DFT results

## a-SiO2 with a surface OH coverage of 4.1 per nm², bis(cyclopentadienyl)dihydridomolybdenum adsorbed on a full inhibitor layer of (dimethylamino)trimethylsilane (bound by SiMe3(NMe2) + H* → SiC3H9* + C2H7N; 2.8 per nm²), less one molecule per cell,, surface cell area 1.45 nm², p = 10 Pa
transition-state theory on ωB97M-V//r2SCAN+rVV10 results
remark: not checked against measurements; one patch of a glass that a learned potential made; the slab has a lower form; with estimated vibrations
log10 of the equilibrium fractional coverage of the molecular (non-dissociated) precursor state at 250 °C, ignoring its reactions: -6.3

## CH2CHCH2 on O-precovered Ir(211) (3.7 O/nm²), in-plane cell area 1.09 nm²
rev-vdW-DF2 results
remark: this method missed its lab check on clean surfaces
formation energy ΔEf with respect to gaseous CH4 and H2: 1.65 eV
weakening of adsorption relative to the clean surface (positive if weaker): 0.86 eV

## bare AlN(10-10), etch step NF3(g) → 3 F (each on 1 Al) + N (on 1 Al and 1 N) (NF3 breaking its N-F bond), 0.93 nm² cell
r2SCAN+rVV10 results
vacuum-aligned HOMO level of the starting slab: -5.85 eV
pre-reaction lowest unoccupied energy level of the slab with respect to vacuum: -2.73 eV
Δμz per cell (surface with adsorbed products − initial surface, z pointing out of the surface): -0.68 e Å

## t-HfO2:Be (P42/nmc) with 3.12% Be on the cation sublattice and 1.56% charge-compensating V_O on the O sublattice, -2% biaxial strain relative to the polar phase's (001) plane, lowest-energy orientation for this phase, one Hf31BeO63 SQS cell
r2SCAN+rVV10 results
remark: not checked against measurements; the tetragonal cell is distorted, and is tetragonal only on average
shortest edge length of the pseudo-cubic unit cell: 4.932 Å
length of the middle pseudocubic axis: 5.103 Å
longest pseudocubic lattice constant: 5.127 Å